Computed values

| compound | system | functional | remark | net s spin on the atom (in its PAW sphere) [electrons] | net p spin on the atom (in its PAW sphere) [electrons] | net d spin on the atom (in its PAW sphere) [electrons] |
|---|---|---|---|---|---|---|
| low-density amorphous structure of InGaZnO$_4$ at 5.53 grams per cubic centimetre | Ga atom (neighbours O at 1.80, 1.81 and 1.85 Å; nearest metal In at 2.99 Å; 2.04 Å from the defect) at an O vacancy (charge +1; the missing O was bonded to 3 In and 1 Ga; nearest metals In at 1.8 Å, Ga at 2.0 Å, In at 2.5 Å, In at 2.6 Å and Zn at 3.2 Å) | LAK on r2SCAN geometries | a learned potential made the glass; this form is never the stable one in HSE06 | 0.032 | 0.060 | 0.015 |